Simulation summary

crystal  symmetry  system  functional  result
N3Sc2Y (10-10)  #164  thickness t = 5.6 Å  DFT (PBEsol)  density of states within about 0.2 eV of the Fermi level 0.458 states/eV per atom
Al2Ga2O8Si  #12  -  PBE0  calculated band gap 6.25 eV